With HSE06, we obtain for a (100)-oriented film of Ti3Ru4Al intermetallic (around 9 Å thick, {110} surface in the parent cubic setting, substitutional Ga on the outermost Al sites) an electron work function of 4.50 eV. With vdW-DF2, we obtain for the (1 1 0) face of lanthanum cobalt palladium antimonide LaCoPdSb2 (P4/nmm) (4.5 Å thick) an electron work function of 3.74 eV. With r²SCAN+rVV10, we obtain for the (1 1 0) face of WCr8 intermetallic (I4/mmm) (6.1 Å thick) an electron work function of 4.96 eV. Calculations on the (1 1 0) face of yttrium zirconium arsenide Y2ZrAs3 (I4/mmm) (5.6 Å thick) with PBEsol yield an electron work function of 3.64 eV. Calculations on the (0 0 1) face of SrPd5Bi2 intermetallic (Immm) (5.7 Å thick) with r2SCAN yield an electron work function of 4.25 eV. Calculations on the (1 1 0) face of Sc3Zr intermetallic (P4/mmm) (9.0 Å thick) with HSE06 yield an electron work function of 2.79 eV. Calculations on the (1 1 0) face of FeCo2Pt3Ni2 intermetallic (P4mm) (9.4 Å thick) with PBEsol yield an electron work function of 5.19 eV. Calculations on a (0001) film of TaRu3 (about 9 Å thick) with HSE06 yield an electron work function of 4.52 eV.